DFT-PBEsol run on Ba3ZrTi2O9 [P-3m1] finished: heat of formation = -3.3 eV atom⁻¹
PET-OMat-S (machine-learned potential) run on iron(III) tantalate [I4̄m2], -2.4% (001) biaxial strain finished: frequency of the highest optical mode at Γ in the computed cell = 946.8 cm^-1, strain energy = 12.72 meV atom⁻¹, average of the two in-plane principal stresses (tension taken as positive) = -6.612 GPa
CAM-B3LYP run on In₅Sb₃Te₃ [Pmm2] finished: calculated direct band gap = 3.053 eV
rigid-ion Morse (force field) run on Ca3Sc2O6 [I4/mmm] (remark: without LO-TO splitting) finished: highest phonon wavenumber at q = 0 (without LO–TO splitting) = 844 cm^-1
DFT (LDA) run on AuCaPt₂Y₂ [I4mm] finished: volume = 21 A^3/atom
OFR2 run on LiRbS₂Zn [C2/c], +3% (100) biaxial strain finished: strain energy = 7.249 meV atom⁻¹, average of the two in-plane principal stresses (tension taken as positive) = 1.673 GPa
DFT-HSE06 run on potassium bismuth sulfide [P3̄m1] finished: strong-absorption onset (α = 10 μm⁻¹) = 2.989 eV, reflectance at 589 nm = 23.99 %, n at 589 nm = 2.920, imaginary part of the refractive index at 589 nm = 0.000, n at 193 nm = 0.647, imaginary part of the refractive index at 193 nm = 2.089
DFT-HSE06 run on HfN₂Ti₂ [Immm], under an applied pressure of 10 GPa finished: wavenumber of the lowest-lying optical phonon at the Brillouin zone centre (negative if imaginary) = 164.7 cm^-1